Calculations on BiMgO2F (P4mm) with r2SCAN meta-GGA yield a band center of the strongest IR absorption of 403 1/cm, an IIR of the strongest band of 1918 km/mol, a total infrared intensity of 3143 km/mol and a highest polar LO phonon frequency of 617 1/cm.